First-principles data

Within r2SCAN meta-GGA, chromium replacing silicon (Cr_Si) in cubic In2Si2O7 (Fd-3m) (1 in 8) (remark: doubtful) is found to have a substitution energy of 2.62 eV. C substituting for B (site 3 of 3) in Ti2B3 (C2/c) (1 in 30) was studied in PET-OMat-S (machine-learned potential), where its substitution energy equals 0.63 eV. Within PET-OMat-S (machine-learned potential), arsenic replacing tellurium (As_Te) (site 3 of 3) in monoclinic Hg5SSeTe3 (Cm) (1 in 9) is found to have a substitution energy of 0.82 eV. Within PET-OMat-S (machine-learned potential), mercury replacing copper (Hg_Cu) (site 1 of 2) in orthorhombic Cu3AsS4 (Pmn2_1) (1 in 12) is found to have a substitution energy of 0.81 eV. Lanthanum replacing plutonium (La_Pu) in hexagonal PuCl3 (P6_3/m) (1 in 6) was studied in PET-OMat-S (machine-learned potential), where its substitution energy equals -1.75 eV. Within optB86b-vdW, bismuth replacing antimony (Bi_Sb) in tetragonal ordered Ga0.25Al0.75Sb (I-42m) (1 in 20) (remark: doubtful: it includes the strain energy of another functional's geometry) is found to have a substitution energy of 0.46 eV. Hafnium replacing scandium (Hf_Sc) (11-fold site) in trigonal Sc6RuP2 (P31m) (1 in 18) was studied in mBEEF (remark: doubtful: it includes the strain energy of another functional's geometry), where its substitution energy equals 0.32 eV. Within BEEF-vdW, silicon replacing nitrogen (Si_N) (next to 3 Mg, 1 Ti and 2 Zr) in monoclinic Mg2ZrTiN4 (P2/m) (1 in 16) is found to have a substitution energy of 6.40 eV. Within PET-OMat-S+D3(BJ) (machine-learned potential), silver replacing palladium (Ag_Pd) in orthorhombic K2PdF3Cl (Amm2) (1 in 4) is found to have a substitution energy of 0.51 eV. Tantalum replacing molybdenum (Ta_Mo) in tetragonal MoPd6Al (P4/mmm) (1 in 4) was studied in HSE06 hybrid DFT (remark: doubtful: it includes the strain energy of another functional's geometry), where its substitution energy equals -2.55 eV. Within mBEEF, a substitutional lead dopant (Pb_Si) in Si-III (1 in 64) (remark: doubtful: it includes the strain energy of another functional's geometry) is found to have a substitution energy of 1.36 eV. Bismuth replacing niobium (Bi_Nb) in trigonal NbB2 (P-3m1) (1 in 18) was studied in OFR2 (remark: doubtful: it includes the strain energy of another functional's geometry), where its substitution energy equals 8.19 eV. Within GGA-PBEsol, gallium replacing germanium (Ga_Ge) (3-fold site) in monoclinic LaPtGe2 (P2_1/m) (1 in 16) is found to have a substitution energy of 0.13 eV. Within r2SCAN meta-GGA, chlorine replacing boron (Cl_B) in monoclinic TaAlB (C2/c) (1 in 10) is found to have a substitution energy of 6.18 eV. Within r2SCAN+rVV10, Se substituting for Al in β-Al2TiO5 (Cmcm) (1 in 12) is found to have a substitution energy of 9.73 eV. Within r2SCAN+rVV10, Si substituting for B (site 4 of 5) in In2B5N7 (Cm) (1 in 15) (remark: doubtful) is found to have a substitution energy of 0.25 eV. Within rVV10, antimony replacing tin (Sb_Sn) (site 1 of 2) in trigonal HfZrSn2Se8 (P3m1) (1 in 6) is found to have a substitution energy of 0.63 eV. Cadmium replacing tin (Cd_Sn) (site 3 of 3) in monoclinic Sr2MgPt2Sn3 (Cm) (1 in 12) was studied in r2SCAN meta-GGA, where its substitution energy equals 0.63 eV. Within OFR2, titanium replacing scandium (Ti_Sc) in orthorhombic ScCuZrSe4 (Imma) (1 in 4) (remark: doubtful: it includes the strain energy of another functional's geometry) is found to have a substitution energy of 1.46 eV. Within MACE-MPA-0 (machine-learned potential), cadmium replacing antimony (Cd_Sb) (site 2 of 2) in rhombohedral CaRhSb2 (R3m) (1 in 16) is found to have a substitution energy of 0.62 eV. Within MACE-MPA-0 (machine-learned potential), aluminum replacing indium (Al_In) in hexagonal Ti5In3 (P6_3/mcm) (1 in 12) is found to have a substitution energy of -0.59 eV. Within HSE06 hybrid DFT, arsenic replacing silicon (As_Si) (site 2 of 2) in trigonal Pd2Si (P31m) (1 in 9) is found to have a substitution energy of 0.64 eV. Mn substituting for Ni (site 2 of 7) in PtNi7Ge5Si3 (Pm) (1 in 14) was studied in r2SCAN meta-GGA, where its substitution energy equals 0.63 eV. Within HSE06 hybrid DFT, Al substituting for Si (4-fold site) in La2Pd4AgSi3 (P-4m2) (1 in 12) is found to have a substitution energy of -0.20 eV.